crystal  system  theory  remark  q_Hirshfeld(Ni) in product 1 [e]
gas-phase abstraction Ni(tmeda)Cl2 + O → Ni(CH3N(CH2)CH2CH2N(CH3)CH3)Cl2 + OH  tmeda: tetramethylethylenediamine  ωB97X-D3(BJ)  spin-contaminated  0.20